Computed values

With harmonic transition-state theory on rev-vdW-DF2, we obtain for the decomposition SiIOH* → OH* + SiI* on MoSi2(110) (tetragonal, Mo/Si-terminated) (remark: this method missed its lab check on barriers) a log10 of the forward rate constant in s⁻¹ at 200 °C of 2.4, a log10 of the forward rate constant in s⁻¹ at 300 °C of 4.1, a log10 of the forward rate constant in s⁻¹ at 400 °C of 5.3 and a log10 of the reverse rate constant in s⁻¹ at 300 °C, per site at unit coverages of 6.7.